According to RPBE on r2SCAN geometries, Na migration by the vacancy mechanism in Ru2Al3 (space group I4/mmm) (on Al's site, paired with a vacancy of Al, rich limits set by the pure elements or spontaneous vacancies, ignoring other compounds) (remark: the same calculation in r2SCAN missed its lab check; an upper bound; diffusion in real samples may be far faster) has an activation energy of diffusion with equilibrium vacancies, Ru-rich of 2.69 eV and an activation energy of diffusion with equilibrium vacancies, Al-rich of 3.81 eV.